| Compound | Space group | System | Functional | Remark | Result |
|---|---|---|---|---|---|
| angelellite (Fe₄O₃(AsO₄)₂) | P-1 | - | r2SCAN+U | - | r.m.s. amplitude of vibration of oxygen parallel to the a axis at 298 K 0.083 Å; O rms displacement from equilibrium along b, ⟨u_b²⟩^(1/2), at 298 K 0.081 Å; 298 K rms displacement ⟨u_c²⟩^(1/2) of oxygen atoms 0.083 Å |
| FeTi(PO₄)₂ | P2₁/m | - | r2SCAN+U and HSE06 | - | frequency of the most intense IR-active phonon 990 cm^-1; IIR of the strongest band 2371 km/mol; summed IR intensity ΣI_IR 12512 km/mol; highest longitudinal-optic (LO) polar mode frequency 1299 cm^-1 |
| InBr₃ | C2/m | - | hybrid DFT (HSE06) | - | electronic part of the relative permittivity (εel) 3.74; optical index n 1.93; optical birefringence 0.131; reflectivity below the band gap 0.101; electronic part of the polarisability (αel) 14.1 Å³ per formula unit |
| TaRuSb | F-43m | - | r2SCAN + spin-orbit coupling | The undoped crystal's own electrons and holes change the coefficient by 10 μV/K or more up to 10¹⁹ per cm³ at 900 K, and the second set's often at heavier doping and lower temperature too. Those values hang on the gap, and on giving electrons and holes the same relaxation time. HSE06 gives these bands a gap of 1.27 eV | intrinsic S at T = 600 K (DOS scattering model) -632 μV/K; intrinsic S at T = 900 K (DOS scattering model) -441 μV/K |
| AgCuCdGeSe4 | I-4 | - | r2SCAN+rVV10 | - | Cu–Se nearest-neighbor distance 2.39 Å; Ge–Se nearest-neighbor distance 2.39 Å; Ag–Se nearest-neighbor distance 2.61 Å; Cd–Se nearest-neighbor distance 2.67 Å |
| Y₂CH₂ | P-3m1 | electrons as charge carriers | HSE06 + spin-orbit coupling | - | (S²σ/τ)_max at T = 300 K 7.2 ×10¹⁰ W/(m K² s); (S²σ/τ)_max at T = 600 K 26 ×10¹⁰ W/(m K² s); (S²σ/τ)_max at T = 900 K 47 ×10¹⁰ W/(m K² s) |
| SrWON₂ | Pca2₁ | - | DFT (r2SCAN) | - | largest electro-optic tensor element rij 11.7 pm/V; (n³r)_max 213 pm/V; maximum n³r/ε with ε along the applied field 7.79 pm/V |
| monoclinic AlNbO₄ | - | - | DFT (r2SCAN) | - | highest longitudinal-optic (LO) polar mode frequency 1041 cm^-1 |
| LiIrSn4 | I4/mcm | electrons | r2SCAN + spin-orbit coupling | The undoped crystal's own electrons and holes change the coefficient by 10 μV/K or more up to 10²¹ per cm³ at 300 K, up to 10²¹ at 600 K and up to 10²¹ at 900 K, and the second set's often at heavier doping and lower temperature too. Those values hang on the overlap, and on giving electrons and holes the same relaxation time. HSE06 gives these bands no gap | thermoelectric power (TEP) at 600 K with doping of 1e+18 per cubic centimetre -19 μV/K; thermoelectric power (TEP) at 600 K with doping of 1e+19 per cubic centimetre -19 μV/K; thermoelectric power (TEP) at 600 K with doping of 1e+20 per cubic centimetre -23 μV/K; thermoelectric power (TEP) at 600 K with doping of 1e+21 per cubic centimetre -37 μV/K |
| RhTeCl | C2/m | - | HSE06 + spin-orbit coupling | - | intrinsic S at T = 900 K (DOS scattering model) -593 μV/K |
| MgSn(PO4)2 | C2/m | - | DFT (r2SCAN) | - | highest lattice vibrational frequency 1283 cm^-1; highest Γ-point LO phonon wavenumber 1283 cm^-1; phonon band centre 504 cm^-1; Debye characteristic temperature from the first moment of the phonon spectrum 968 K; largest frequency gap in the phonon band structure 198 cm^-1; zero-point energy (ZPE) 93.8 meV per atom |
| MnIn₂Zr₂S₆ | C2/m | - | r2SCAN and PBEsol+U | has imaginary modes | total (electronic + ionic) dielectric constant 51.6 |
| CrB-type SrSi | Cmcm | - | DFT (r2SCAN) | - | a-axis plasma energy 2.1 eV; ωp (E ∥ b) 1.4 eV; Drude plasma energy ħω_p in the c direction 3.0 eV |
| RbSm₂Ag₃Se₅ | Cmcm | - | r2SCAN+rVV10 | - | root-mean-square displacement of Rb along one axis at 0 K 0.055 Å; root-mean-square displacement of Ag along one axis at 0 K 0.048 Å; root-mean-square displacement of Sm along one axis at 0 K 0.037 Å; root-mean-square displacement of Se along one axis at 0 K 0.043 Å |
| SrHfO3 | R-3c | holes | r2SCAN + spin-orbit coupling | - | thermoelectric power (TEP) at 300 K with doping of 1e+18 per cubic centimetre 740 μV/K; thermoelectric power (TEP) at 300 K with doping of 1e+19 per cubic centimetre 542 μV/K; thermoelectric power (TEP) at 300 K with doping of 1e+20 per cubic centimetre 354 μV/K; thermoelectric power (TEP) at 300 K with doping of 1e+21 per cubic centimetre 186 μV/K |
| Ca₅(BO₃)₃F | Cm | electrons as charge carriers | r2SCAN + spin-orbit coupling | - | thermoelectric power (TEP) at 300 K with doping of 1e+18 per cubic centimetre -429 μV/K; thermoelectric power (TEP) at 300 K with doping of 1e+19 per cubic centimetre -236 μV/K; thermoelectric power (TEP) at 300 K with doping of 1e+20 per cubic centimetre -82 μV/K; thermoelectric power (TEP) at 300 K with doping of 1e+21 per cubic centimetre -16 μV/K |
| Ag₂HgGeTe₂Se₂ | C2 | electrons as charge carriers | HSE06 + spin-orbit coupling | - | (S²σ/τ)_max at T = 300 K 4.1 ×10¹⁰ W/(m K² s); (S²σ/τ)_max at T = 600 K 14 ×10¹⁰ W/(m K² s); (S²σ/τ)_max at T = 900 K 28 ×10¹⁰ W/(m K² s) |
| ferrocolumbite (FeNb₂O₆) | - | - | r2SCAN+U | In frozen waves, with the same functional and other k-points, the mode nearest to the one at 92i cm⁻¹ lies at 106i, so that frequency is doubtful | elastic bulk modulus 157 GPa |
| NbSb₃(PO₄)₆ | R3 | - | DFT (r2SCAN) | - | longitudinal e_max 0.37 C m⁻²; maximum d33 over all directions 9.8 pC/N; highest shear-mode piezoelectric charge coefficient 19.5 pC/N; absolute value of the hydrostatic piezoelectric modulus dh 1.2 pC/N; longitudinal piezoelectric g constant maximised over direction 96.5 mV m/N; maximum e31,f 0.61 C m⁻² |
| SrCaP₂ | P-62m | - | r2SCAN+rVV10 and r2SCAN | - | 11 component of the elastic stiffness tensor in Voigt notation 95.0 GPa; 12 component of the elastic stiffness tensor in Voigt notation 35.2 GPa; 13 component of the elastic stiffness tensor in Voigt notation 30.3 GPa; 33 component of the elastic stiffness tensor in Voigt notation 104 GPa; 44 component of the elastic stiffness tensor in Voigt notation 36.7 GPa |
| Hf3O3N2 | Cmc21 | electrons | r2SCAN + spin-orbit coupling | - | (S²σ/τ)_max at T = 300 K 19 ×10¹⁰ W/(m K² s); (S²σ/τ)_max at T = 600 K 41 ×10¹⁰ W/(m K² s); (S²σ/τ)_max at T = 900 K 55 ×10¹⁰ W/(m K² s) |
| Al₆Ge₅ | R-3c | electrons as charge carriers | HSE06 + spin-orbit coupling | - | thermoelectric power (TEP) at 600 K with doping of 1e+18 per cubic centimetre -645 μV/K; thermoelectric power (TEP) at 600 K with doping of 1e+19 per cubic centimetre -450 μV/K; thermoelectric power (TEP) at 600 K with doping of 1e+20 per cubic centimetre -258 μV/K; thermoelectric power (TEP) at 600 K with doping of 1e+21 per cubic centimetre -95 μV/K |
| SrGdF5 | C2/c | - | DFT (r2SCAN) | has imaginary modes; without LO-TO splitting | top zone-centre optical mode 454 cm^-1 |
| CaGa4O7 | Pmn21 | - | DFT (r2SCAN) | - | 44 component of the elastic stiffness tensor in Voigt notation 5.8 GPa; 55 component of the elastic stiffness tensor in Voigt notation 9.6 GPa; 66 component of the elastic stiffness tensor in Voigt notation 8.9 GPa |
| Ba₂NiUO₆ | Fm-3m | - | r2SCAN+U | - | mean force-constant self-term for Ba 89 N/m; mean force-constant self-term for Ni 160 N/m; mean force-constant self-term for U 678 N/m; mean force-constant self-term for O 144 N/m |
| ScO₂ | C2/m | electrons as charge carriers | r2SCAN + spin-orbit coupling | - | thermoelectric power (TEP) at 300 K with doping of 1e+18 per cubic centimetre -692 μV/K; thermoelectric power (TEP) at 300 K with doping of 1e+19 per cubic centimetre -494 μV/K; thermoelectric power (TEP) at 300 K with doping of 1e+20 per cubic centimetre -297 μV/K; thermoelectric power (TEP) at 300 K with doping of 1e+21 per cubic centimetre -114 μV/K |
| SrPt₃Al₂ | P6/mmm | - | PBEsol + spin-orbit coupling | - | plasma frequency 5.0 eV; r.m.s. band velocity at the Fermi level 0.82 ×10⁶ m/s; Allen–Dynes logarithmically averaged phonon energy 12 meV; α²F(ω)/ω-weighted RMS phonon energy 19 meV; electron-phonon coupling constant λ times mean square phonon energy 90 meV²; phonon energy at which the cumulative electron-phonon coupling λ(ω) reaches half its total 10 meV |
| zinc-blende HgTe | - | electrons as charge carriers | HSE06 + spin-orbit coupling | - | thermoelectric power (TEP) at 900 K with doping of 1e+18 per cubic centimetre -57 μV/K; thermoelectric power (TEP) at 900 K with doping of 1e+19 per cubic centimetre -87 μV/K |
| Ca₂CuFeO₃S | P4/nmm | - | DFT (r2SCAN) | has imaginary modes | frequency of the most unstable phonon mode -91 cm^-1; highest lattice vibrational frequency 738 cm^-1; highest Γ-point LO phonon wavenumber 737 cm^-1 |
| AgCd₂AlS₄ | I-42m | electrons as charge carriers | r2SCAN + spin-orbit coupling | - | thermoelectric power (TEP) at 900 K with doping of 1e+18 per cubic centimetre -439 μV/K; thermoelectric power (TEP) at 900 K with doping of 1e+19 per cubic centimetre -247 μV/K; thermoelectric power (TEP) at 900 K with doping of 1e+20 per cubic centimetre -93 μV/K |
| alpha-PbO2-type GeO₂ | - | - | DFT (r2SCAN) | - | Ge–O nearest-neighbor distance 1.87 Å |
| Hg₃AsS₄Cl | P6₃mc | electrons as charge carriers | r2SCAN + spin-orbit coupling | - | (S²σ/τ)_max at T = 300 K 4.9 ×10¹⁰ W/(m K² s); (S²σ/τ)_max at T = 600 K 11 ×10¹⁰ W/(m K² s); (S²σ/τ)_max at T = 900 K 16 ×10¹⁰ W/(m K² s) |